Computed values

Task: estimate the HSE result for CsBH$_{2}$F$_{2}$ (P-4m2, No. 115) (Pmm2 order with 0% unlike pairs).
Answer: theoretical bandgap 6.84 eV

Task: estimate the GW (G0W0@HSE06) result for PbSi$_{4}$O$_{9}$ (C2, No. 5).
Answer: theoretical bandgap 5.65 eV

Q: What does GGA-PBEsol give for Sc4RuCo (I422) (at 2 GPa)?
A: The theoretical bandgap is 0.00 eV.

Q: What does SCAN give for CrSrLi$_{2}$O$_{4}$ (I-42m, No. 121)?
A: The theoretical bandgap is 2.12 eV.

Q: What does LDA give for Zn$_{3}$Be$_{2}$SSe$_{4}$ (I-4m2, No. 119)?
A: The theoretical bandgap is 1.79 eV.

Task: estimate the HSE result for HfRuI6 (P-31m).
Answer: theoretical bandgap 2.18 eV

Q: What does GW (G0W0@r²SCAN) give for C$_{8}$H$_{7}$BrO$_{2}$Ru (P-1, No. 2)?
A: The theoretical bandgap is 4.89 eV.

Q: What does r²SCAN give for NbTi$_{3}$C$_{2}$N$_{2}$ (R3m, No. 160)?
A: The theoretical bandgap is 0.00 eV.